Simulation summary

| Compound | Space group | Case | Theory | Remark | Computed electronic band gap [eV] |
|---|---|---|---|---|---|
| Zr2SSeTe2 | P3m1 | - | HSE12s+SOC | - | 0.00 |
| HfFe2Sn | Fm-3m | - | SCAN | - | 0.48 |
| Ag2CuSn | P2/m | constrained to the Ag2CuAl lattice | HSE06 | - | 0.00 |
| half-Heusler VNiSb | - | pressure: 2.5 GPa | MS-PBEl | - | 0.00 |
| Al2SnSe | I-42d | - | HSE06 | - | 1.59 |
| LiBa2AgBi2 | P-6m2 | - | r2SCAN | doubtful: two programs disagree under PBEsol | 0.14 |
| RhPt2Al2 | P-3m1 | - | PBEsol+DMFT | - | 0.00 |
| Nb4ZnSiC2 | P-6m2 | - | HSEsol | - | 0.00 |